{"formula": "eveite (Mn₂AsO₅H)", "xc": "r²SCAN+U and HSE06", "highest polar LO phonon frequency [cm^-1]": 3752}
{"formula": "NiZnLa₂O₆", "sg": "C2/m", "xc": "r²SCAN+U", "highest polar LO phonon frequency [cm^-1]": 660}
{"formula": "V₂Ca₃Si₃O₁₂", "sg": "P1̄", "xc": "r²SCAN+U and PBEsol+U", "highest polar LO phonon frequency [cm^-1]": 979}
{"formula": "ThTe₂O₆", "sg": "P2₁/c", "xc": "r2SCAN", "highest polar LO phonon frequency [cm^-1]": 802}
{"formula": "PdRb₂Se₂", "sg": "Immm", "xc": "r²SCAN and r²SCAN+rVV10", "highest polar LO phonon frequency [cm^-1]": 244}
{"formula": "kyanite (Al₂SiO₅)", "xc": "r2SCAN", "highest polar LO phonon frequency [cm^-1]": 1095}
{"formula": "Zr₂HfCa₃N₆", "sg": "C2/m", "xc": "r2SCAN", "highest polar LO phonon frequency [cm^-1]": 615}
{"formula": "Mn₃P₂O₈", "sg": "P2₁/c", "xc": "r²SCAN+U and HSE06", "highest polar LO phonon frequency [cm^-1]": 1128}
{"formula": "Ba2TmRuO6", "sg": "Fm-3m", "xc": "r²SCAN and HSE06", "highest polar LO phonon frequency [cm^-1]": 716}
{"formula": "ZnMgSe₂", "sg": "Pmn2₁", "xc": "r²SCAN and r²SCAN+rVV10", "highest polar LO phonon frequency [cm^-1]": 331}
{"formula": "Rh₃FeZn₂O₈", "sg": "R3̄m", "xc": "r²SCAN+U and HSE06", "highest polar LO phonon frequency [cm^-1]": 657}
{"formula": "corundum-type Ga₂O₃", "xc": "r2SCAN", "highest polar LO phonon frequency [cm^-1]": 704}
{"formula": "NaAg(CN)2", "sg": "C2/c", "xc": "r2SCAN", "highest polar LO phonon frequency [cm^-1]": 2215}
{"formula": "C3H8ON2", "sg": "Fdd2", "xc": "r²SCAN and r²SCAN+rVV10", "highest polar LO phonon frequency [cm^-1]": 3469}
{"formula": "brownmillerite FeMnCa₂O₅", "xc": "r²SCAN+U and HSE06", "highest polar LO phonon frequency [cm^-1]": 758}
{"formula": "AuKF₄", "sg": "I4/mcm", "xc": "r2SCAN", "highest polar LO phonon frequency [cm^-1]": 631}
{"formula": "Ca2ZnO3", "sg": "Cmc21", "xc": "r2SCAN", "highest polar LO phonon frequency [cm^-1]": 610}
{"formula": "MoTa₁₂O₃₃", "sg": "C2", "xc": "r2SCAN", "highest polar LO phonon frequency [cm^-1]": 1039}
{"formula": "Al₅As₃Se₃", "sg": "Pmm2", "xc": "r2SCAN", "highest polar LO phonon frequency [cm^-1]": 430}
{"formula": "YN", "sg": "P63/mmc", "xc": "r2SCAN", "highest polar LO phonon frequency [cm^-1]": 619}
{"formula": "black dioptase (CuSiO3)", "sg": "R-3", "xc": "PBEsol+U", "highest polar LO phonon frequency [cm^-1]": 1071}
{"formula": "MgV₂O₁₀P₂", "sg": "C2/m", "xc": "r²SCAN+U and HSE06", "highest polar LO phonon frequency [cm^-1]": 1295}
{"formula": "cristobalite-type PON", "sg": "I2₁2₁2₁", "xc": "r2SCAN", "highest polar LO phonon frequency [cm^-1]": 1466}
{"formula": "inverse weberite MnGaF₅·2H₂O", "xc": "r²SCAN+U and HSE06", "highest polar LO phonon frequency [cm^-1]": 3677}
{"formula": "ferruccite (NaBF₄)", "sg": "Cmcm", "xc": "r2SCAN", "highest polar LO phonon frequency [cm^-1]": 1182}
{"formula": "β-V₂Cu₂O₇", "xc": "r²SCAN and HSE06", "highest polar LO phonon frequency [cm^-1]": 1020}
{"formula": "MoBi₆O₁₂", "sg": "R3̄", "xc": "r2SCAN", "highest polar LO phonon frequency [cm^-1]": 682}
{"formula": "LiH", "sg": "Fm3̄m", "observed": "zone-centre LO phonon = 1114 cm⁻¹", "xc": "r2SCAN", "highest polar LO phonon frequency [cm^-1]": 1125}
{"formula": "MnLa₄OS₆", "sg": "P6₃mc", "xc": "r²SCAN and HSE06", "highest polar LO phonon frequency [cm^-1]": 405}
{"formula": "AgPO3", "sg": "P21/c", "xc": "r2SCAN", "highest polar LO phonon frequency [cm^-1]": 1269}
{"formula": "elpasolite ScNaCs₂F₆", "xc": "r2SCAN", "highest polar LO phonon frequency [cm^-1]": 514}
{"formula": "Ga₂BaB₂O₇", "sg": "Cmcm", "xc": "r2SCAN", "highest polar LO phonon frequency [cm^-1]": 1442}